Calculated properties

4H-SiC, substitutional Hg on the Si site (Hg_Si), 4H polytype, charge +1, spin 3/2, on the hexagonal site of Si, about C3v symmetry, nucleus: Hg with 4 C at 2.18 to 2.19 Å, part of the defect, 2.18 Å from the atom with the most spin by HSE06 hybrid DFT (remark: the isotropic part lacks core polarization) => principal ¹⁹⁹Hg hyperfine value (smallest in size) -1128 MHz, principal ¹⁹⁹Hg hyperfine value (middle in size) -1131 MHz, principal ¹⁹⁹Hg hyperfine value (largest in size) -1131 MHz